HfNi2Si2 (I4/mmm) by PBEsol -> cell length a 3.711 angstrom, lattice constant c 9.604 angstrom, calculated density 8.840 g cm⁻³, avg. NN distance r$_{NN}$ 2.365 angstrom, distance from nickel to the closest atom in its first coordination shell 2.240 angstrom, distance from nickel to the furthest atom in its first coordination sphere 2.240 angstrom
rhombohedral Zn$_3$InScO$_6$ (R3m), at the lattice parameters of Zn$_3$InAlO$_6$ by PBE -> avg. NN distance r$_{NN}$ 1.968 angstrom, mean bond length between the Sc site and its 5 nearest neighbours 1.985 angstrom
ZrTaSi4 (Amm2) by PBE -> mean density of states in a window of roughly ±0.2 eV centred on E$_F$ 0.444 states/eV per atom
triclinic BiSbAs$_2$O$_{10}$ (P$\bar{1}$), biaxially strained by +1% in the (100) plane by WC -> energy relative to the unstrained structure 0.946 meV per atom, average in-plane stress (tensile positive) 1.057 GPa
monoclinic YScIn$_2$N$_4$ (Cm), biaxially strained by +1% in the (100) plane by PET-MAD-S 1.6 (machine-learned potential) -> atomic volume 12.9 Å³/atom
rhombohedral CdZnO$_2$ (R3m), biaxially strained by -0.5% in the (11$\bar{2}$0) plane by PBE+D4 -> wavenumber of the lowest-lying optical phonon at the Brillouin zone centre (negative if imaginary) 53.25 cm^-1
Fe2P-type palladium silicide by LDA (VWN) -> mean density of states in a window of roughly ±0.2 eV centred on E$_F$ 0.214 states/eV per atom
orthorhombic HfZr$_3$O$_8$ (C222), biaxially strained by +1.5% in the (100) plane by r2SCAN -> m$_e$* 0.66 m_e